{"compound": "gas-phase dissociative ionization e⁻ + MeNHNH2 → NHMe⁺ (rearranged) + NH2 + 2 e⁻", "system": "parent molecule: methylhydrazine", "method": "r²SCAN-D4//ωB97X-D3(BJ)", "thermochemical threshold energy at 0 K [eV]": 8.56}
{"compound": "gas-phase dissociative electron attachment e⁻ + 4-NCC6H4NH2 → C7H4N⁻ (SMILES N#Cc1cc[c]cc1) + NH2", "system": "parent molecule: 4-aminobenzonitrile", "method": "ωB97M-V//ωB97X-D3(BJ)", "remark": "not checked against measurements", "thermochemical threshold energy at 0 K [eV]": 2.77}
{"compound": "the gas-phase dissociative ionization e⁻ + Ru(Me-amd)(CO) → Ru(Me-amd)⁺ + CO + 2 e⁻", "system": "Me-amd: N,N'-dimethylacetamidinato", "method": "ωB97M-V//ωB97X-D3(BJ)", "remark": "not checked against measurements; far from the other functionals", "thermochemical threshold energy at 0 K [eV]": 8.10}
{"compound": "gas-phase dissociative ionization e⁻ + WCp(CO)2 → W(CO)2⁺ + Cp + 2 e⁻", "method": "r²SCAN-D4//ωB97X-D3(BJ)", "remark": "not checked against measurements; a ground state's spin is unsure", "thermochemical threshold energy at 0 K [eV]": 12.13}
{"compound": "the gas-phase dissociative ionization e⁻ + TaF5(C2H4) → TaF5 + C2H4⁺ + 2 e⁻", "method": "r²SCAN-D4//ωB97X-D3(BJ)", "remark": "not checked against measurements", "thermochemical threshold energy at 0 K [eV]": 10.60}
{"compound": "the gas-phase ion-pair formation e⁻ + Mo(NH2)3 → Mo(NH2)2⁺ + NH2⁻ + e⁻", "method": "CCSD(T)//ωB97X-D3(BJ)", "remark": "not checked against measurements", "thermochemical threshold energy at 0 K [eV]": 9.76}
{"compound": "the gas-phase ion-pair formation e⁻ + SnCl(NMe2)2 → Sn(NMe2)2⁺ + Cl⁻ + e⁻", "method": "r²SCAN-D4//ωB97X-D3(BJ)", "remark": "not checked against measurements", "thermochemical threshold energy at 0 K [eV]": 5.87}
{"compound": "the gas-phase dissociative ionization e⁻ + AcOtBu → (CH3)3COCO + CH3⁺ + 2 e⁻", "system": "parent molecule: tert-butyl acetate", "method": "B2GP-PLYP-D3(BJ)//ωB97X-D3(BJ)", "remark": "this method's mean absolute error is over its lab check's limit", "thermochemical threshold energy at 0 K [eV]": 13.60}
{"compound": "ion-pair process e⁻ + Ge(SiH3)4 → [Ge(SiH3)3]⁻ + [SiH3]⁺ + e⁻ (gas phase)", "method": "r²SCAN-D4//ωB97X-D3(BJ)", "remark": "not checked against measurements", "thermochemical threshold energy at 0 K [eV]": 8.64}
{"compound": "gas-phase dissociative electron attachment e⁻ + GeH2(OMe) → GeH(OMe)⁻ + H", "method": "ωB97M-V//ωB97X-D3(BJ)", "remark": "not checked against measurements", "thermochemical threshold energy at 0 K [eV]": 1.12}
{"compound": "dissociative electron attachment to gas-phase BFBr yielding F⁻ and BBr", "method": "B2GP-PLYP-D3(BJ)//ωB97X-D3(BJ)", "remark": "not checked against measurements", "thermochemical threshold energy at 0 K [eV]": 2.22}
{"compound": "dissociative electron ionisation of an isolated ZrOF2 molecule giving neutral ZrOF, F⁺ and 2 outgoing electrons", "method": "PBE0-D3(BJ)//ωB97X-D3(BJ)", "remark": "not checked against measurements", "thermochemical threshold energy at 0 K [eV]": 23.78}
{"compound": "gas-phase ion-pair process e⁻ + AsH(OH) → AsH⁺ + OH⁻ + e⁻", "method": "ωB97M-V//ωB97X-D3(BJ)", "remark": "not checked against measurements", "thermochemical threshold energy at 0 K [eV]": 10.99}
{"compound": "gas-phase dissociative electron attachment e⁻ + Ta(NtBu)(NEtMe)3 → Ta(NtBu)(NEtMe)2⁻ + NEtMe", "method": "PBE0-D3(BJ)//ωB97X-D3(BJ)", "remark": "not checked against measurements", "thermochemical threshold energy at 0 K [eV]": 3.45}
{"compound": "gas-phase DEA pathway from W(NH2)3 to the fragment anion NH2⁻ and its neutral counterpart W(NH2)2", "method": "r²SCAN-D4//ωB97X-D3(BJ)", "remark": "not checked against measurements; a ground state's spin is unsure", "thermochemical threshold energy at 0 K [eV]": 3.50}
{"compound": "dissociative ionisation of gas-phase Si2H4 by electron impact, giving SiH2⁺, neutral SiH2 and 2 outgoing electrons", "system": "parent molecule: disilene", "method": "PBE0-D3(BJ)//ωB97X-D3(BJ)", "remark": "not checked against measurements", "thermochemical threshold energy at 0 K [eV]": 11.75}
{"compound": "the gas-phase ion-pair formation e⁻ + EtCOMe → CH3C(O)CH2⁺ (rearranged) + CH3⁻ + e⁻", "system": "parent molecule: 2-butanone", "method": "ωB97M-V//ωB97X-D3(BJ)", "remark": "not checked against measurements", "thermochemical threshold energy at 0 K [eV]": 10.26}
{"compound": "gas-phase DEA pathway from AlCl2(SH) to the fragment anion SH⁻ and its neutral counterpart AlCl2", "method": "B2GP-PLYP-D3(BJ)//ωB97X-D3(BJ)", "remark": "not checked against measurements", "thermochemical threshold energy at 0 K [eV]": 1.75}
{"compound": "gas-phase ion-pair formation e⁻ + Nb(NtBu)Br2 → NbBr2⁻ + NtBu⁺ (rearranged) + e⁻", "method": "PBE0-D3(BJ)//ωB97X-D3(BJ)", "remark": "not checked against measurements; a ground state's spin is unsure", "thermochemical threshold energy at 0 K [eV]": 9.49}
{"compound": "the gas-phase dissociative electron attachment e⁻ + SiMe2(NHMe) → SiMe(NHMe) + CH3⁻", "method": "r²SCAN-D4//ωB97X-D3(BJ)", "remark": "not checked against measurements", "thermochemical threshold energy at 0 K [eV]": 2.22}
{"compound": "gas-phase dissociative electron attachment e⁻ + CoH(chd) → CoH⁻ + chd", "system": "chd: 1,3-cyclohexadiene", "method": "B2GP-PLYP-D3(BJ)//ωB97X-D3(BJ)", "remark": "not checked against measurements; spin-contaminated; a ground state's spin is unsure", "thermochemical threshold energy at 0 K [eV]": 1.13}
{"compound": "the gas-phase dissociative electron attachment e⁻ + NbCl5(NH3) → NbCl4(NH3) + Cl⁻", "method": "PBE0-D3(BJ)//ωB97X-D3(BJ)", "remark": "not checked against measurements", "thermochemical threshold energy at 0 K [eV]": -0.56}
{"compound": "gas-phase dissociative ionization e⁻ + Si(SiMe3)Cl3 → Si(SiMe3)Cl2⁺ + Cl + 2 e⁻", "method": "PBE0-D3(BJ)//ωB97X-D3(BJ)", "remark": "not checked against measurements", "thermochemical threshold energy at 0 K [eV]": 11.31}
{"compound": "SH⁺ + Y(SH)2 + 2e⁻ fragmentation channel of gas-phase Y(SH)3 under electron impact", "method": "ωB97M-V//ωB97X-D3(BJ)", "remark": "not checked against measurements", "thermochemical threshold energy at 0 K [eV]": 14.52}
{"compound": "dissociative electron attachment to gas-phase CF3O yielding F⁻ and COF2", "system": "parent molecule: trifluoromethoxy radical", "method": "B2GP-PLYP-D3(BJ)//ωB97X-D3(BJ)", "remark": "not checked against measurements", "thermochemical threshold energy at 0 K [eV]": -2.41}
{"compound": "CO⁺ + Pd(CO)2 + 2e⁻ fragmentation channel of gas-phase Pd(CO)3 under electron impact", "method": "B2GP-PLYP-D3(BJ)//ωB97X-D3(BJ)", "remark": "not checked against measurements", "thermochemical threshold energy at 0 K [eV]": 14.82}
{"compound": "the gas-phase ion-pair formation e⁻ + IrCp(C2Me2)(CO) → IrCp(C2Me2)⁻ + CO⁺ + e⁻", "system": "C2Me2: 2-butyne", "method": "B2GP-PLYP-D3(BJ)//ωB97X-D3(BJ)", "remark": "not checked against measurements", "thermochemical threshold energy at 0 K [eV]": 15.36}
{"compound": "gas-phase dissociative ionization e⁻ + Si(vinyl)4 → Si(vinyl)3 + C2H3⁺ + 2 e⁻", "method": "ωB97M-V//ωB97X-D3(BJ)", "remark": "not checked against measurements", "thermochemical threshold energy at 0 K [eV]": 12.61}
{"compound": "gas-phase dissociative electron attachment e⁻ + Si(CH2Ph)(OMe)3 → Si(OMe)3⁻ + CH2Ph", "method": "ωB97M-V//ωB97X-D3(BJ)", "remark": "not checked against measurements", "thermochemical threshold energy at 0 K [eV]": 2.21}
{"compound": "gas-phase dissociative ionization e⁻ + AuMe(CNMe) → Au(CNMe) + CH3⁺ + 2 e⁻", "system": "CNMe: methyl isocyanide", "method": "ωB97M-V//ωB97X-D3(BJ)", "remark": "not checked against measurements", "thermochemical threshold energy at 0 K [eV]": 13.22}
{"compound": "gas-phase electron-impact dissociative ionization e + SeHI → SeI⁺ + H + 2e", "method": "PBE0-D3(BJ)//ωB97X-D3(BJ)", "remark": "not checked against measurements", "thermochemical threshold energy at 0 K [eV]": 11.57}
{"compound": "the gas-phase dissociative electron attachment e⁻ + CF3OCHF2 → CF3OCHF + F⁻", "system": "parent molecule: difluoromethyl trifluoromethyl ether", "method": "CCSD(T)//ωB97X-D3(BJ)", "remark": "not checked against measurements", "thermochemical threshold energy at 0 K [eV]": 1.93}